According to r2SCAN+rVV10, MgMnFeS<sub>3</sub> [#1] has a density of 3.64 g/cm³, an energy above competing phases of 27 meV/atom, a cohesive energy of 4.32 eV/atom and a states at Fermi level of 0.07 per eV per atom. At the r2SCAN level, BaZrO3 [I4/mcm] shows a magnetic moment of 0.00 μB per atom. At the PBEsol level, CoPd<sub>2</sub>Se<sub>2</sub> [#72] shows a shear modulus of 52 GPa and a Young's modulus of 140 GPa. At the r2SCAN level, NaMnFeO<sub>5</sub> [#36] shows a volume of 10.5 Å³ per atom. According to r2SCAN, AlTi<sub>4</sub>Mo<sub>16</sub>Se<sub>12</sub>S<sub>20</sub> [#215] (remark: the magnetic order is undecided) has a largest atomic moment of 0.69 μB and a magnetisation of 0.03 T. At the r2SCAN level, GaSi [#2] shows a magnetic moment of 0.00 μB per atom. According to PBEsol, Co<sub>3</sub>ZnAl<sub>2</sub> [#123] has a bulk modulus of 193 GPa. According to r2SCAN, VZnC [#2] has a formation energy of -0.32 eV per atom.